DFT results

Compound  Symmetry  Method  Calculated band gap [eV]
BiScO$_3$  R3c, #161  HSE06  4.29